Calculated properties

Formula  Space group  Functional  Calculated excess of the least direct gap over the band gap in TASK [eV]
Ce2ThO6  Immm  TASK  0.06
K2PaF7  C2/c  TASK  0.00
LN-type ZnSnO3  -  TASK  0.00
RbAgHfSe3  P2_1/m  TASK  0.08
BaMg2P2  P-3m1  TASK  0.66
KZn2(BO3)Br2  R32  TASK  0.32
Lu2TiO5  Cmcm  TASK  0.11
wurtzite LiCl  -  TASK  0.00
ZrAuIn  F-43m  TASK  0.29
Mg2CdTe3  Cc  TASK  0.00
ZnGa2GeN4  Pmn21  TASK  0.00
RbMg4As2P  P4/mmm  TASK  0.08